Relaxed structures from a DFT study of atomic Cl adsorbed on Si-terminated MnP-type RhSi(011) (axes b < a < c) precovered with 7.6 Cl per nm²

They can include metastable forms and reference structures, such as a clean host or a free molecule. Learned potentials proposed many of the starting structures, and made any amorphous part.

A slab (Cl13Rh48Si48), relaxed in rev-vdW-DF2 with the first 48 atoms held:
109
Lattice="13.2151 0 0 -5.5688 11.9845 0 0 0 22.5" pbc="T T F"
Si 12.645 1.027 6
Si 5.431 1.414 6
Si 7.949 4.023 6
Si 0.735 4.41 6
Si 3.253 7.019 6
Si 9.255 7.406 6
Si -1.443 10.016 6
Si 4.559 10.403 6
Rh 10.353 0.718 6.726
Rh 1.421 2.201 6.726
Rh 5.657 3.714 6.726
Rh 9.94 5.197 6.726
Rh 0.961 6.71 6.726
Rh 5.244 8.194 6.726
Rh -3.735 9.707 6.726
Rh 0.548 11.19 6.726
Rh 3.475 0.243 6.992
Rh 7.711 1.756 6.992
Rh -1.221 3.239 6.992
Rh 3.015 4.752 6.992
Rh 7.298 6.235 6.992
Rh -1.681 7.748 6.992
Rh 2.602 9.231 6.992
Rh 6.838 10.744 6.992
Si 3.701 2.543 7.718
Si 9.702 2.93 7.718
Si -0.995 5.539 7.718
Si 5.006 5.926 7.718
Si 7.524 8.535 7.718
Si 0.31 8.922 7.718
Si 2.828 11.531 7.718
Si -4.386 11.918 7.718
Si 0.161 2.173 8.795
Si 6.162 2.559 8.795
Si 8.68 5.169 8.795
Si 1.466 5.556 8.795
Si 3.984 8.165 8.795
Si -3.23 8.552 8.795
Si -0.712 11.161 8.795
Si 5.289 11.548 8.795
Rh 6.848 0.35 9.521
Rh 11.084 1.863 9.521
Rh 2.152 3.346 9.521
Rh 6.388 4.859 9.521
Rh -2.544 6.343 9.521
Rh 1.692 7.856 9.521
Rh 5.975 9.339 9.521
Rh -3.004 10.852 9.521
Rh 4.238 1.4 9.712
Rh 8.442 2.936 9.707
Rh 8.071 7.409 9.736
Rh -0.459 4.404 9.796
Rh 3.75 5.931 9.803
Rh -0.955 8.91 9.751
Rh 3.366 10.391 9.8
Rh 7.573 11.924 9.794
Si 9.112 0.728 10.47
Si 1.962 1.081 10.473
Si 4.417 3.713 10.509
Si 10.466 4.055 10.51
Si -0.283 6.719 10.514
Si 5.786 7.066 10.485
Si 8.241 9.716 10.512
Si 1.079 10.059 10.514
Si 11.644 0.793 11.604
Si 0.978 3.422 11.61
Si 9.451 6.372 11.641
Si 2.266 6.818 11.616
Si 4.8 9.395 11.618
Si -2.424 9.827 11.645
Si 5.647 0.43 11.695
Si 6.969 3.806 11.692
Rh 3.318 0.161 12.172
Rh 7.705 1.58 12.15
Rh 7.135 6.141 12.186
Rh -1.335 3.078 12.309
Rh 2.952 4.593 12.349
Rh -1.749 7.584 12.254
Rh 2.487 9.107 12.349
Rh 6.783 10.569 12.326
Rh 5 2.619 12.435
Rh -0.164 10.131 12.438
Rh 0.712 1.163 12.483
Rh 9.247 4.138 12.458
Rh 0.315 5.621 12.508
Rh 4.54 7.153 12.51
Rh 8.838 8.583 12.457
Rh 4.14 11.605 12.498
Si 9.779 1.942 13.315
Si 2.796 2.222 13.312
Si 5.271 4.933 13.288
Si -1.946 5.231 13.335
Si 0.443 7.961 13.307
Si -4.152 10.967 13.297
Si 1.824 11.356 13.28
Si 6.64 8.194 13.358
Cl -0.476 2.104 14.394
Cl 1.717 4.966 14.424
Cl -2.994 7.939 14.354
Cl 3.38 8.135 14.419
Cl 5.527 10.965 14.407
Cl 5.588 4.7 15.317
Cl 1.464 11.541 15.307
Cl 3.044 2.108 15.359
Cl 9.56 2.073 15.364
Cl -1.953 5.131 15.4
Cl 0.269 8.088 15.362
Cl 6.725 8.107 15.418
Cl -4.019 10.934 15.355

A slab (Cl13Rh48Si48), relaxed in rev-vdW-DF2 with the first 48 atoms held:
109
Lattice="13.2151 0 0 -5.5688 11.9845 0 0 0 22.5" pbc="T T F"
Si 12.645 1.027 6
Si 5.431 1.414 6
Si 7.949 4.023 6
Si 0.735 4.41 6
Si 3.253 7.019 6
Si 9.255 7.406 6
Si -1.443 10.016 6
Si 4.559 10.403 6
Rh 10.353 0.718 6.726
Rh 1.421 2.201 6.726
Rh 5.657 3.714 6.726
Rh 9.94 5.197 6.726
Rh 0.961 6.71 6.726
Rh 5.244 8.194 6.726
Rh -3.735 9.707 6.726
Rh 0.548 11.19 6.726
Rh 3.475 0.243 6.992
Rh 7.711 1.756 6.992
Rh -1.221 3.239 6.992
Rh 3.015 4.752 6.992
Rh 7.298 6.235 6.992
Rh -1.681 7.748 6.992
Rh 2.602 9.231 6.992
Rh 6.838 10.744 6.992
Si 3.701 2.543 7.718
Si 9.702 2.93 7.718
Si -0.995 5.539 7.718
Si 5.006 5.926 7.718
Si 7.524 8.535 7.718
Si 0.31 8.922 7.718
Si 2.828 11.531 7.718
Si -4.386 11.918 7.718
Si 0.161 2.173 8.795
Si 6.162 2.559 8.795
Si 8.68 5.169 8.795
Si 1.466 5.556 8.795
Si 3.984 8.165 8.795
Si -3.23 8.552 8.795
Si -0.712 11.161 8.795
Si 5.289 11.548 8.795
Rh 6.848 0.35 9.521
Rh 11.084 1.863 9.521
Rh 2.152 3.346 9.521
Rh 6.388 4.859 9.521
Rh -2.544 6.343 9.521
Rh 1.692 7.856 9.521
Rh 5.975 9.339 9.521
Rh -3.004 10.852 9.521
Rh 4.238 1.399 9.711
Rh 8.442 2.936 9.707
Rh 8.071 7.409 9.736
Rh -0.459 4.404 9.796
Rh 3.75 5.931 9.803
Rh -0.955 8.91 9.751
Rh 3.366 10.391 9.8
Rh 7.573 11.924 9.794
Si 9.112 0.728 10.47
Si 1.962 1.081 10.473
Si 4.417 3.713 10.509
Si 10.466 4.055 10.51
Si -0.283 6.719 10.514
Si 5.786 7.066 10.485
Si 8.241 9.716 10.512
Si 1.079 10.059 10.513
Si 11.644 0.793 11.604
Si 0.978 3.422 11.61
Si 9.451 6.372 11.641
Si 2.265 6.818 11.616
Si 4.8 9.394 11.617
Si -2.424 9.827 11.645
Si 5.647 0.43 11.695
Si 6.969 3.806 11.692
Rh 3.318 0.161 12.172
Rh 7.705 1.58 12.15
Rh 7.135 6.141 12.185
Rh -1.335 3.078 12.309
Rh 2.952 4.593 12.349
Rh -1.749 7.584 12.254
Rh 2.487 9.107 12.349
Rh 6.783 10.569 12.326
Rh 5 2.619 12.435
Rh -0.164 10.131 12.438
Rh 0.712 1.163 12.483
Rh 9.247 4.138 12.458
Rh 0.315 5.621 12.508
Rh 4.54 7.153 12.51
Rh 8.837 8.583 12.457
Rh 4.14 11.605 12.498
Si 9.779 1.941 13.315
Si 2.796 2.222 13.312
Si 5.271 4.932 13.288
Si -1.946 5.231 13.335
Si 0.443 7.961 13.307
Si -4.152 10.967 13.297
Si 1.824 11.356 13.28
Si 6.64 8.194 13.358
Cl -0.476 2.104 14.393
Cl 1.716 4.966 14.423
Cl -2.994 7.939 14.354
Cl 3.38 8.135 14.419
Cl 5.527 10.964 14.407
Cl 5.588 4.7 15.317
Cl 1.464 11.541 15.307
Cl 3.044 2.108 15.359
Cl 9.559 2.073 15.364
Cl -1.953 5.131 15.4
Cl 0.269 8.088 15.362
Cl 6.725 8.107 15.418
Cl -4.02 10.934 15.355

A slab (Cl13Rh48Si48), relaxed in rev-vdW-DF2 with the first 48 atoms held:
109
Lattice="13.2151 0 0 -5.5688 11.9845 0 0 0 22.5" pbc="T T F"
Si 12.645 1.027 6
Si 5.431 1.414 6
Si 7.949 4.023 6
Si 0.735 4.41 6
Si 3.253 7.019 6
Si 9.255 7.406 6
Si -1.443 10.016 6
Si 4.559 10.403 6
Rh 10.353 0.718 6.726
Rh 1.421 2.201 6.726
Rh 5.657 3.714 6.726
Rh 9.94 5.197 6.726
Rh 0.961 6.71 6.726
Rh 5.244 8.194 6.726
Rh -3.735 9.707 6.726
Rh 0.548 11.19 6.726
Rh 3.475 0.243 6.992
Rh 7.711 1.756 6.992
Rh -1.221 3.239 6.992
Rh 3.015 4.752 6.992
Rh 7.298 6.235 6.992
Rh -1.681 7.748 6.992
Rh 2.602 9.231 6.992
Rh 6.838 10.744 6.992
Si 3.701 2.543 7.718
Si 9.702 2.93 7.718
Si -0.995 5.539 7.718
Si 5.006 5.926 7.718
Si 7.524 8.535 7.718
Si 0.31 8.922 7.718
Si 2.828 11.531 7.718
Si -4.386 11.918 7.718
Si 0.161 2.173 8.795
Si 6.162 2.559 8.795
Si 8.68 5.169 8.795
Si 1.466 5.556 8.795
Si 3.984 8.165 8.795
Si -3.23 8.552 8.795
Si -0.712 11.161 8.795
Si 5.289 11.548 8.795
Rh 6.848 0.35 9.521
Rh 11.084 1.863 9.521
Rh 2.152 3.346 9.521
Rh 6.388 4.859 9.521
Rh -2.544 6.343 9.521
Rh 1.692 7.856 9.521
Rh 5.975 9.339 9.521
Rh -3.004 10.852 9.521
Rh 3.744 5.936 9.718
Rh 8.073 7.412 9.748
Rh 3.376 10.402 9.733
Rh 4.238 1.403 9.789
Rh 8.438 2.921 9.756
Rh -0.469 4.386 9.757
Rh -0.947 8.929 9.795
Rh 7.579 11.922 9.786
Si 9.109 0.72 10.496
Si 1.965 1.079 10.519
Si 4.42 3.738 10.473
Si 10.47 4.063 10.502
Si -0.283 6.713 10.514
Si 5.783 7.054 10.485
Si 8.232 9.709 10.519
Si 1.09 10.058 10.481
Si 5.645 0.38 11.6
Si 11.646 0.792 11.589
Si 6.979 3.837 11.648
Si 4.754 9.362 11.647
Si -2.451 9.807 11.613
Si 1.003 3.451 11.655
Si 9.466 6.405 11.655
Si 2.27 6.79 11.709
Rh 7.643 1.582 12.248
Rh 3.047 4.578 12.2
Rh 7.151 6.138 12.21
Rh 2.434 9.133 12.181
Rh 3.341 0.109 12.333
Rh -1.327 3.095 12.272
Rh -1.747 7.594 12.328
Rh 6.749 10.563 12.282
Rh 5.022 2.577 12.437
Rh 0.292 5.606 12.443
Rh 4.543 7.133 12.438
Rh 0.687 1.146 12.464
Rh 9.255 4.141 12.454
Rh 8.826 8.622 12.508
Rh -0.168 10.143 12.504
Rh 4.134 11.602 12.48
Si 9.832 1.946 13.293
Si 2.765 2.357 13.296
Si 5.215 4.946 13.278
Si -1.957 5.253 13.3
Si 0.567 7.924 13.288
Si 6.576 8.191 13.34
Si -4.277 10.966 13.349
Si 1.93 11.165 13.357
Cl 6.392 1.93 14.342
Cl -0.486 2.123 14.364
Cl -2.985 7.97 14.411
Cl 5.502 10.936 14.381
Cl -1.328 11.119 14.41
Cl 9.641 2.076 15.347
Cl 5.293 4.944 15.34
Cl 0.857 7.667 15.318
Cl 2.683 2.498 15.353
Cl -1.809 5.145 15.361
Cl 6.583 8.111 15.403
Cl -4.389 11.001 15.41
Cl 2.003 11.072 15.416

A slab (Cl13Rh48Si48), relaxed in rev-vdW-DF2 with the first 48 atoms held:
109
Lattice="13.2151 0 0 -5.5688 11.9845 0 0 0 22.5" pbc="T T F"
Si 12.645 1.027 6
Si 5.431 1.414 6
Si 7.949 4.023 6
Si 0.735 4.41 6
Si 3.253 7.019 6
Si 9.255 7.406 6
Si -1.443 10.016 6
Si 4.559 10.403 6
Rh 10.353 0.718 6.726
Rh 1.421 2.201 6.726
Rh 5.657 3.714 6.726
Rh 9.94 5.197 6.726
Rh 0.961 6.71 6.726
Rh 5.244 8.194 6.726
Rh -3.735 9.707 6.726
Rh 0.548 11.19 6.726
Rh 3.475 0.243 6.992
Rh 7.711 1.756 6.992
Rh -1.221 3.239 6.992
Rh 3.015 4.752 6.992
Rh 7.298 6.235 6.992
Rh -1.681 7.748 6.992
Rh 2.602 9.231 6.992
Rh 6.838 10.744 6.992
Si 3.701 2.543 7.718
Si 9.702 2.93 7.718
Si -0.995 5.539 7.718
Si 5.006 5.926 7.718
Si 7.524 8.535 7.718
Si 0.31 8.922 7.718
Si 2.828 11.531 7.718
Si -4.386 11.918 7.718
Si 0.161 2.173 8.795
Si 6.162 2.559 8.795
Si 8.68 5.169 8.795
Si 1.466 5.556 8.795
Si 3.984 8.165 8.795
Si -3.23 8.552 8.795
Si -0.712 11.161 8.795
Si 5.289 11.548 8.795
Rh 6.848 0.35 9.521
Rh 11.084 1.863 9.521
Rh 2.152 3.346 9.521
Rh 6.388 4.859 9.521
Rh -2.544 6.343 9.521
Rh 1.692 7.856 9.521
Rh 5.975 9.339 9.521
Rh -3.004 10.852 9.521
Rh 3.745 5.942 9.743
Rh 8.055 7.393 9.71
Rh -0.942 8.941 9.74
Rh 4.238 1.408 9.798
Rh 8.433 2.921 9.755
Rh -0.454 4.396 9.753
Rh 3.357 10.393 9.786
Rh 7.565 11.908 9.759
Si 9.11 0.734 10.499
Si 1.952 1.068 10.515
Si 4.409 3.739 10.505
Si 10.473 4.077 10.505
Si -0.293 6.718 10.514
Si 5.764 7.071 10.459
Si 8.229 9.703 10.498
Si 1.073 10.049 10.52
Si 5.661 0.394 11.61
Si 11.681 0.86 11.643
Si 0.994 3.441 11.649
Si 9.443 6.444 11.638
Si 4.755 9.382 11.593
Si -2.45 9.782 11.647
Si 6.965 3.827 11.651
Si 2.182 6.72 11.652
Rh 7.123 6.152 12.151
Rh -1.724 7.581 12.206
Rh 3.361 0.105 12.328
Rh 7.668 1.592 12.287
Rh -1.352 3.136 12.289
Rh 3.043 4.569 12.251
Rh 2.451 9.043 12.28
Rh 6.747 10.584 12.261
Rh 9.236 4.164 12.439
Rh 0.728 1.146 12.45
Rh 5.03 2.581 12.473
Rh 0.255 5.621 12.5
Rh 4.513 7.146 12.471
Rh 8.798 8.636 12.454
Rh -0.162 10.131 12.516
Rh 4.133 11.584 12.456
Si 9.905 1.974 13.264
Si 2.732 2.351 13.294
Si 5.221 4.973 13.307
Si 6.585 8.189 13.308
Si -4.247 10.924 13.294
Si 1.925 11.206 13.341
Si -2.166 5.481 13.398
Si 0.362 7.907 13.381
Cl 6.43 1.974 14.379
Cl 3.302 8.033 14.382
Cl 5.509 10.921 14.36
Cl -1.35 11.122 14.415
Cl -0.509 4.071 14.465
Cl 10.217 6.016 15.238
Cl 9.973 2.042 15.33
Cl 2.501 2.489 15.347
Cl 5.345 4.945 15.368
Cl 0.24 7.857 15.446
Cl 6.827 8.086 15.355
Cl -4.42 11.047 15.354
Cl 1.998 11.12 15.403

A slab (Cl13Rh48Si48), relaxed in rev-vdW-DF2 with the first 48 atoms held:
109
Lattice="13.2151 0 0 -5.5688 11.9845 0 0 0 22.5" pbc="T T F"
Si 12.645 1.027 6
Si 5.431 1.414 6
Si 7.949 4.023 6
Si 0.735 4.41 6
Si 3.253 7.019 6
Si 9.255 7.406 6
Si -1.443 10.016 6
Si 4.559 10.403 6
Rh 10.353 0.718 6.726
Rh 1.421 2.201 6.726
Rh 5.657 3.714 6.726
Rh 9.94 5.197 6.726
Rh 0.961 6.71 6.726
Rh 5.244 8.194 6.726
Rh -3.735 9.707 6.726
Rh 0.548 11.19 6.726
Rh 3.475 0.243 6.992
Rh 7.711 1.756 6.992
Rh -1.221 3.239 6.992
Rh 3.015 4.752 6.992
Rh 7.298 6.235 6.992
Rh -1.681 7.748 6.992
Rh 2.602 9.231 6.992
Rh 6.838 10.744 6.992
Si 3.701 2.543 7.718
Si 9.702 2.93 7.718
Si -0.995 5.539 7.718
Si 5.006 5.926 7.718
Si 7.524 8.535 7.718
Si 0.31 8.922 7.718
Si 2.828 11.531 7.718
Si -4.386 11.918 7.718
Si 0.161 2.173 8.795
Si 6.162 2.559 8.795
Si 8.68 5.169 8.795
Si 1.466 5.556 8.795
Si 3.984 8.165 8.795
Si -3.23 8.552 8.795
Si -0.712 11.161 8.795
Si 5.289 11.548 8.795
Rh 6.848 0.35 9.521
Rh 11.084 1.863 9.521
Rh 2.152 3.346 9.521
Rh 6.388 4.859 9.521
Rh -2.544 6.343 9.521
Rh 1.692 7.856 9.521
Rh 5.975 9.339 9.521
Rh -3.004 10.852 9.521
Rh -0.458 4.396 9.711
Rh 3.745 5.932 9.707
Rh 3.375 10.404 9.735
Rh 4.238 1.402 9.799
Rh 8.446 2.935 9.793
Rh 8.06 7.4 9.796
Rh -0.947 8.927 9.803
Rh 7.564 11.907 9.751
Si 9.113 0.727 10.511
Si 1.951 1.071 10.513
Si 4.416 3.724 10.47
Si 10.48 4.077 10.472
Si -0.279 6.709 10.509
Si 5.769 7.051 10.509
Si 8.236 9.715 10.513
Si 1.088 10.062 10.485
Si 5.672 0.405 11.617
Si 11.663 0.837 11.645
Si 6.947 3.788 11.604
Si 9.497 6.417 11.611
Si 4.753 9.367 11.641
Si -2.431 9.813 11.616
Si 0.95 3.426 11.694
Si 2.273 6.802 11.693
Rh 3.008 4.575 12.15
Rh -1.38 3.156 12.171
Rh 2.438 9.137 12.185
Rh 3.358 0.117 12.348
Rh 7.654 1.579 12.325
Rh 7.183 6.074 12.306
Rh -1.746 7.589 12.349
Rh 6.768 10.579 12.251
Rh 0.708 1.142 12.437
Rh 0.302 5.615 12.435
Rh 5.012 2.617 12.499
Rh 9.23 4.157 12.483
Rh 4.551 7.133 12.458
Rh 8.833 8.617 12.508
Rh -0.157 10.148 12.511
Rh 4.14 11.58 12.457
Si 9.935 1.978 13.297
Si 2.696 2.367 13.28
Si 5.083 4.937 13.314
Si -1.902 5.216 13.312
Si 0.574 7.928 13.288
Si 6.572 8.225 13.336
Si -4.256 10.957 13.305
Si 1.944 11.19 13.359
Cl 6.398 1.974 14.407
Cl 8.041 5.098 14.392
Cl -2.981 7.965 14.423
Cl 5.521 10.93 14.354
Cl -1.317 11.13 14.419
Cl 2.336 2.553 15.307
Cl 0.893 7.692 15.317
Cl 10.069 1.943 15.356
Cl -1.665 5.106 15.361
Cl 4.862 5.07 15.363
Cl 6.571 8.125 15.401
Cl -4.431 11.087 15.361
Cl 2.029 11.102 15.419
